Task: estimate the PBEsol+SOC result for B6 La1 [Pm-3m, No. 221].
Answer: density of states within about 0.4 eV of the Fermi level 0.136 states/eV per atom

Q: What does DFT-r2SCAN give for Ag1 Se8 W6 [R-3, No. 148] (same cell size and shape as Cr6AgSe8)?
A: The density of states within about 0.4 eV of the Fermi level is 0.492 states/eV per atom, the shear modulus (Hill average) is 38.26 GPa, the Young's modulus (Hill average) is 105.2 GPa, the elastic constant C11 is 170.0 GPa, the elastic constant C12 is 99.72 GPa and the elastic constant C13 is 113.8 GPa.

Task: estimate the MS2 result for Fe2 Mo1 [P63/mmc, No. 194] (+1.5% biaxial strain parallel to (11-20), zero out-of-plane strain).
Answer: density of states within about 0.4 eV of the Fermi level 1.011 states/eV per atom, spin polarisation near the Fermi level -0.26 % and largest spin moment on one atom 1.609 μB

Q: What does r2SCAN+rVV10 give for O12 Rh2 Y5 [C2/m, No. 12]?
A: The density of states within about 0.4 eV of the Fermi level is 0.212 states/eV per atom, the spin polarisation near the Fermi level is -86.82 % and the largest spin moment on one atom is 0.769 μB.

Q: What does r2SCAN+rVV10 give for Nb2FeNi9 [P4/mmm]?
A: The density of states within about 0.4 eV of the Fermi level is 1.037 states/eV per atom, the spin polarisation near the Fermi level is -15.70 % and the largest spin moment on one atom is 3.317 μB.

Q: What does DFT-PBEsol give for Al1 Ga1 Hg1 Ni3 [Pmmm, No. 47] (+1% biaxial strain parallel to (001), zero out-of-plane strain)?
A: The density of states within about 0.4 eV of the Fermi level is 0.489 states/eV per atom, the energy relative to the unstrained cell is 2.535 meV/atom and the mean in-plane stress, positive in tension is 3.301 GPa.

Q: What does DFT (LDA) give for Ge1 Pd1 Ti1 [Pnma, No. 62] ((100) biaxial strain, ε = -1.5%)?
A: The density of states within about 0.4 eV of the Fermi level is 0.421 states/eV per atom, the energy relative to the unstrained cell is 6.639 meV/atom and the mean in-plane stress, positive in tension is -4.801 GPa.

Task: estimate the DFT-r2SCAN result for Co6LiZnGa4 [I4/mmm] (+0.5% biaxial strain in the (100) plane).
Answer: density of states within about 0.4 eV of the Fermi level 0.652 states/eV per atom, energy relative to the unstrained cell 0.639 meV/atom and mean in-plane stress, positive in tension 1.748 GPa

Q: What does HSEsol give for Ta3O8 [Pmma] (+1.5% uniaxial strain along [010], other dimensions held)?
A: The density of states within about 0.4 eV of the Fermi level is 0.322 states/eV per atom, the energy relative to the unstrained cell is 5.992 meV/atom and the uniaxial stress, positive in tension is 9.513 GPa.

Q: What does HSE12s give for Al5 Co1 Nb1 Ru5 [I-4m2, No. 119] (pressure: 12 GPa)?
A: The density of states within about 0.4 eV of the Fermi level is 0.304 states/eV per atom.

Task: estimate the DFT-PBEsol result for B6 Ru21 Sn2 [Fm-3m, No. 225].
Answer: density of states within about 0.4 eV of the Fermi level 1.051 states/eV per atom

Q: What does TM give for Ir2AgRh3Ni2Al8 [Amm2]?
A: The density of states within about 0.4 eV of the Fermi level is 0.397 states/eV per atom.